Calculated properties

At the r²SCAN level, low-density amorphous InGaZnO4 (4.75 g/cm³) with one O atom replaced by N (at the oxygen site whose three bonds to indium measured 2.11, 2.14 and 2.26 Å before defect formation) (remark: a learned potential made the glass; not checked against measurements, and a related check on crystals missed; the RPA puts such levels lower in energy; one site in one model) shows a (1−/1+) defect level below the bottom of the conduction band of 0.67 eV.